Computed values

## hydroxylated α-cristobalite SiO2(101) (single silanols, 4.9 OH/nm²), band of the antisymmetric Si-O stretch of O bonded to two Si and Y (one mode per cell) at the reacting site after the step Y-O-H* + HfCl4 → Y-O-HfCl3* + HCl (earlier: YCp3 binds at O-H and loses Cp as CpH, then H2O replaces the grafted group's Cp with OH, releasing CpH (twice)), 1.6 nm² supercell
PBEsol results
remark: not checked against measurements; another conformer than in r2SCAN+rVV10; one OH had gained or lost an atom beforehand, which the equation doesn't show; the product may have lower forms; rough, from few k-points
infrared band strength per cell, summed over the two in-plane axes: 590 km/mol

## β-Si3N4(0001) with 6.0 NH2/nm² and 6.0 NH/nm², band of the N-H stretch of hydrogen-bonded NH bonded to two Si (one mode per cell) at the reacting site after the step N-HfCl(NH2)2* + NH3 → N-Hf(NH2)3* + HCl (earlier: HfCl4 binds at N-H and loses Cl as HCl, then NH3 replaces the grafted group's Cl with NH2, releasing HCl (twice)), 1.5 nm² supercell
rev-vdW-DF2 results
remark: not checked against measurements; the product may have lower forms
IIR per cell (E ⊥ surface): 14 km/mol

## otherwise clean Si(111)-2×2 with adatoms, band of the bend of SiH bonded to four Si (mixed with the bend of GeH bonded to three Si; 2 modes per cell) at the reacting site before the step H* + H* → H2(g) (at an adatom and the nearest rest atom (Si-H and Ge-H)), 1.5 nm² cell
PBEsol results
remark: not checked against measurements
IIR per cell (E ⊥ surface): 0.0 km/mol